hexagonal La2O3 (P-3m1), Co on La's site by DD-RSH-CAM (remark: a further charge may be stable; this method missed its lab check) => maximum stable charge state 3 e, lowest thermodynamically stable charge state -4 e
clean MgO(100), ordered monolayer of the thiol C12H26S (R-SH → RS* + H*, R = dodecyl, H* on a surface anion) by BEEF-vdW on rev-vdW-DF2 geometries (remark: this kind of calculation missed its lab check; at one density or more, protons moved, so the layer isn't quite the equation's product) => packing density with the lowest energy per molecule among 3.25, 3.79 and 4.55 3.79 molecules/nm²
polar orthorhombic (Pca21) Hf0.5Zr0.5O2 with Sc on 3.12% of the cation sites and H on 1.56% of the anion sites, stress-free, one quasi-random Zr16Hf15ScO63H cell by HSE06 (remark: not checked against measurements) => average high-frequency dielectric constant ε∞ 4.56
vacant Al site near the interface of Si3N4 on both polar faces of Al0.25Ga0.75N, 3.9 Å into the Al0.25Ga0.75N from interface 2, the N face, (000-1), of Al0.25Ga0.75N against Si3N4, at a site bonded to 4 N by HSE06 (remark: one site in one model; the defect moves or rebonds away from this site; this method missed its lab check) => effective U for charge state +2 -0.16 eV, effective U for charge state +1 0.12 eV
Ni(CH2CHCH2)Cp adsorbed on Ni/Si-terminated NiSi(111) precovered with 2.6 Si per nm², 1.16 nm² cell by RPBE//rev-vdW-DF2 (remark: the same calculation in rev-vdW-DF2 missed its lab check on clean surfaces; it binds differently on the clean surface) => change in adsorption energy relative to the clean surface (positive = weaker binding) 0.08 eV
Ti(CH3)Cl3 + HN(CH3)2 → Ti(N(CH3)2)Cl3 + CH4 (protonolysis, gas phase) by PW6B95-D3(BJ)//ωB97X-D3(BJ) (remark: the same calculation in ωB97M-V missed its lab check on transition metals' reaction enthalpies) => molar reaction enthalpy ΔrH at T = 298 K -131.7 kJ mol⁻¹
solid Cr(C5H5)(allyl)(CO)2, molecular crystal, space group P21/c, 8 formula units per primitive cell, an ordered model of a disordered crystal by rev-vdW-DF2 (remark: this method missed its lab check on differences between like compounds) => Δ_subE_ZPE -3.8 kJ mol⁻¹
cubic diamond (C), substitutional Ca atom (CaC), charge +2, 2 unpaired electrons, no free-carrier scattering, 1e20 defects/cm³ by r2SCAN + T-matrix and Boltzmann transport (remark: this method missed its lab check on dopants that give free carriers; leaves out scattering by the defect's spin or reorientation; may not be converged in the phonon mesh; rough, as its spin state depends on the k-points) => κ_lat at 300 K with boundary scattering (L = 20 nm) 59.2 W m-1 K-1, κ_lat at 300 K with boundary scattering (L = 100 nm) 152 W m-1 K-1, κ_lat at 300 K with boundary scattering (L = 1000 nm) 280 W m-1 K-1
Sb-site-doped InSb (F-43m) with 9.0×10²⁰ Si atoms per cm³ (6.25% of that sublattice), periodic array of neutral dopants, at the undoped r2SCAN+rVV10 lattice, no spin-orbit coupling by HSE06 on r2SCAN geometries (remark: this method missed its lab check) => upward shift of the absorption onset energy 0.579 eV, optical effective mass of holes m*_opt 0.392 mₑ, intraband plasma frequency 1.78 eV
(101)-oriented α-cristobalite SiO2 with 4.9 single surface silanol groups per square nanometer, etch step (*O)3SiF + HF(g) → (*O)2SiF2 + *OH (HF breaking the Si-O back bond; biaxially strained by +4%), 1.76 nm² cell by HSE06-D3(BJ)//r2SCAN+rVV10 with a ωB97M-V cluster correction (remark: not checked against measurements) => E_ads of the reactant (negative if bound) -0.74 eV, energy change on forming the product from the separated reactants -0.27 eV
AlN (P63mc), N vacancy at the perfect basal screw dislocation, Burgers vector 1/3⟨11-20⟩, line along ⟨11-20⟩, core structure: shuffle set, in the middle of a six-membered ring, one defect per 12.4 Å of line by HSE06 on r2SCAN geometries (remark: not checked against measurements) => (+3/+2) transition level above the bulk valence band maximum for the defect in bulk material 0.89 eV, (+2/+1) transition level above the bulk valence band maximum for the defect in bulk material 0.97 eV, (+1/0) transition level above the bulk valence band maximum for the defect in bulk material 4.24 eV, (0/-1) transition level above the bulk valence band maximum for the defect in bulk material 4.75 eV, (-1/-2) transition level above the bulk valence band maximum for the defect in bulk material 5.41 eV
ZnInGaO4 (R3m, no. 160), Y replacing Zn (YZn), ordered model, charge +1, no free-carrier scattering, 1e20 defects/cm³, 300 K, relaxation-time approximation by r2SCAN + T-matrix and Boltzmann transport (remark: this method missed its lab check on dopants that give free carriers; the defect's scattering is probably a little low; the real, disordered material conducts heat much less well) => phonon mean free path at 50% cumulative thermal conductivity 180 nm
ZnTe (F-43m), B on Zn's site, charge +1, no free-carrier scattering, 1e20 defects/cm³ by HSE06 (partly with r2SCAN force constants) + T-matrix and Boltzmann transport (remark: the same calculation in r2SCAN missed its lab check on dopants that give free carriers; the defect's scattering is probably a little low) => suppression of the phonon thermal conductivity at 300 K 23 %, thermal resistivity increment ΔW (300 K) 17 m K/kW
borophosphosilicate glass with three B and two P to 14 Si (modelled as Si28B6P4O75), reaction Si-O + CH3OH → Si-OCH3 + H-O of one molecule with one Si-O bond, at one 1.63 Å bond picked for a low transition state, with the attacked Si bonded to 4 O, and the leaving O to 1 P and 1 Si at an angle of 151° to the bond by r2SCAN on r2SCAN+rVV10 geometries (remark: the same calculation in r2SCAN+rVV10 missed its lab check on reaction energies; the glass is a bond-switching model) => overall reaction energy from the free gas molecule and guest-free glass to the product (negative if downhill) -0.21 eV
adsorbate-free β-Ga2O3(010) surface, band of the umbrella of CH3 bonded to Si (3 modes per cell) at the reacting site after the step SiMe3(NMe2) → SiMe3* + NMe2*, 1.4 nm² cell by PBEsol (remark: not checked against measurements; the product may have lower forms) => IIR per cell (E ⊥ surface) 16 km/mol
α-Al2O3 (R-3c), interstitial Mn, charge +3, 2 unpaired electrons, no free-carrier scattering, 1e20 defects/cm³ by r2SCAN + T-matrix and Boltzmann transport (remark: this method missed its lab check on dopants that give free carriers; the defect's scattering is probably a little low; leaves out scattering by the defect's spin or reorientation) => κ_lat perpendicular to c at 300 K 28.2 W m-1 K-1, phonon thermal conductivity parallel to the c-axis at T = 300 K 29.2 W m-1 K-1
pristine monoclinic HfO2(-111), Al atom (bonded to O and 2 C, and to O of the surface) of intact adsorbed AlMe2(OiPr), coverage 0.76 per nm² by r2SCAN ΔSCF on r2SCAN+rVV10 geometries (remark: its lab check passed, but had no case like this; its calibration, in a metal, may not carry over) => Al 2p3/2 BE (vs. E_vac of the adsorbate-free surface, one-point calibration to experiment) 78.27 eV
Ge-centred dangling bond with Si₂Ge back-bonds near the SiO2/Si0.25Ge0.75(001) interface with Si0.25Ge0.75 at its own relaxed lattice constant, 0.9 Å into the Si0.25Ge0.75 from interface 1, total charge 0, reaction: Ge-H + H′2 → Ge-H′ + HH′ by r2SCAN+rVV10 (remark: one path at one site in one model; the same calculation in HSE06 missed its lab check) => ΔEIS relative to a lone neutral passivated DB and H2 gas -0.10 eV, relative energy of the transition structure (zero: neutral passivated defect alone + gaseous H2) 2.88 eV
amorphous In-Ga-Zn oxide (In:Ga:Zn = 3:2:1), H atom (neighbours Zn at 1.67 Å (which has 3 O), In at 2.02 Å (5 O); nearest O at 2.49 and 2.65 Å) at an O vacancy with one H 2.4 Å away (charge -1; as H on metal; the missing O was bonded to 1 In, 1 Ga and 2 Zn; the metals nearest to the vacant site are In at 1.7 Å, In at 1.9 Å, Ga at 2.5 Å, In at 2.5 Å and In at 3.4 Å) by LAK on r2SCAN geometries (remark: such values missed their lab check, which had only other elements; a learned potential made the glass; it may ionize in a larger cell; metals trap two of the electrons, and in HSE06 such forms are almost never as stable as charge +1) => quadrupolar coupling C_Q(²H) 0.053 MHz, asymmetry parameter η of the electric field gradient tensor 0.31
a-GaZnO (Ga:Zn = 1:2), O atom (neighbours Ga at 1.83 Å (which has 4 O), Ga at 1.87 Å (4 O), Zn at 2.03 Å (4 O)), defect-free, quenched sample 6, 1 eV broadening, energy scale calibrated to ZnO's measured peak by r2SCAN with half a core hole (remark: such values missed their lab check; a learned potential made the glass) => O K-edge onset energy (σ = 0.25 Mb) 532.81 eV, centre of gravity of the oxygen K-edge X-ray absorption spectrum over 528–548 eV 538.87 eV, oxygen K-edge absorption peak energy (1st of 2 peaks) 535.8 eV, energy of the 2nd of 2 peaks in the O K-edge XANES 543.7 eV
V_O filled by one H in amorphous In-Y-O, In:Y = 5:1 by HSE06 (remark: a learned potential made the glass; not checked against measurements) => standard deviation over sites of the reaction energy per H for filling the vacancy from H2 gas, charge state 0 empty and +1 filled, Fermi level at the CBM 0.39 eV, standard deviation over sites of the reaction energy per H for filling the vacancy from H2 gas, charge state +2 empty and +1 filled, Fermi level at the CBM 0.25 eV
bare Mo(110), band of the antisymmetric C-H stretch of CH3 bonded to C (6 modes per cell) at the reacting site after the step SiH3(NiPr2) → SiH3* + NiPr2*, 1.1 nm² cell by r2SCAN+rVV10 (remark: such values missed their lab check in r2SCAN+rVV10; the product may have lower forms) => lower end of the band's harmonic frequency range 3090 1/cm, ν̃_harm of the band's highest-wavenumber component 3113 1/cm
Ag3Sn (Pmmn, no. 59), D0a structure, axes b < c < a, in shear on (010) along [001], other stresses relaxed by r2SCAN (remark: this method missed its lab check) => ideal shear strength (first maximum of the true stress) 2.20 GPa, τ_ideal/G 0.072
the reaction Ru(acac)2(CO)2* → Ru(acac)2(CO)* + CO* on Al-terminated RuAl(100) precovered with 1.9 acac per nm², 1.61 nm² cell, acac: acetylacetonate by rev-vdW-DF2 (remark: this method missed its lab check on clean surfaces' barriers) => ETS(covered) − ETS(clean), both relative to the gas phase -0.43 eV
Rh (Fm-3m, no. 225), (111) cleavage through a layer of substitutional La on Rh sites, 4.0 La per nm² or 1 per 4 primitive cells of the plane, neutral cell, cut between atomic planes 2.19 Å apart by r2SCAN (remark: this method missed its lab check; r2SCAN probably overstates the clean faces' magnetism) => segregation energy per La atom from the bulk to the relaxed fracture surface (negative for an embrittler) -3.06 eV, relative change in relaxed cleavage energy compared with the pristine crystal -43.2 %
a-InZnO (In:Zn = 1:5), O atom (neighbours Zn at 2.04 Å (which has 4 O), Zn at 2.06 Å (4 O), Zn at 2.07 Å (4 O), In at 2.36 Å (6 O), In at 2.52 Å (6 O)), defect-free, quenched sample 5, 1 eV broadening, energy scale calibrated to ZnO's measured peak by LAK with a full core hole on r2SCAN geometries (remark: not checked against measurements; a learned potential made the glass) => O K-edge XANES peak height (absolute cross section, peak 1 of 2) 1.09 Mb, σ_abs at O K-edge peak 2 of 2 1.08 Mb
bare Ni(111) substrate, ordered monolayer of the thiol C11H24OS (R-SH → RS* + ½ H2, R = 11-hydroxyundecyl), 4.81 molecules per nm², 1 per cell by optB88-vdW on rev-vdW-DF2 geometries (remark: not checked against measurements; uncertain by about 0.2 μB) => FM slab spin moment difference, coated minus uncoated -0.5 μB per molecule
Zn2SnO4 (P4122), with 6.25% of O replaced by F (3.1 × 10^21 cm^-3), periodic array of neutral dopants, site beside 3 Zn and 1 Sn, at the undoped r2SCAN lattice, site symmetry 1, no spin-orbit coupling by LAK on r2SCAN geometries (remark: the same calculation in HSE06 missed its lab check; another form is close in energy, and other methods may prefer it) => electron effective mass from the plasma frequency 0.598 mₑ, intraband plasma frequency 2.67 eV
Al(CH3)ClF/D0_23-ZrAl3(110) (Al-terminated) by detailed balance with unit sticking on rev-vdW-DF2 (remark: this method missed its lab check on binding energies) => log10 of the desorption rate constant in s⁻¹ at 200 °C -3.1, log10 of the desorption rate constant in s⁻¹ at 300 °C 0.4, log10 of the desorption rate constant in s⁻¹ at 400 °C 2.9
reaction of aqueous HF with Si(SiH3)3-H (a cluster model of silicon) that breaks the Si-H bond, 1 further explicit water, etchant at 1 mol/L, direct path with no adduct by ωB97M-V/C-PCM//B3LYP-D4 (remark: this method missed its lab check; the change with temperature is unreliable) => base-10 logarithm of the per-bond Eyring rate in s⁻¹ at 80 °C and an etchant concentration of 1 mol L⁻¹ -13.5
SiHCl2 adsorbate on Co/Si-terminated CoSi(100) with a preadsorbed iPr-dad density of 0.6 nm⁻², 1.56 nm² cell, iPr-dad: 1,4-diisopropyl-1,4-diazabutadiene by optB88-vdW//rev-vdW-DF2 (remark: the same calculation in rev-vdW-DF2 missed its lab check on clean surfaces; the clean surface's cell may differ in width) => change in adsorption energy relative to the clean surface (positive = weaker binding) -0.15 eV
bixbyite In2O3 (Ia-3), Ir on In's site, charge +3, spin 3/2, on the In site with 6 O at a mean 2.18 Å, about S6 symmetry, nucleus: In with 6 O at 2.12 to 2.29 Å, 6.11 Å from the atom with the most spin, mean of 6 alike by HSE06 (remark: the isotropic part lacks core polarization) => smallest-magnitude principal value of the ¹¹⁵In hyperfine tensor -2.66 MHz, ¹¹⁵In A-tensor principal component (middle in magnitude) -3.05 MHz, principal ¹¹⁵In hyperfine coupling constant of largest magnitude -3.14 MHz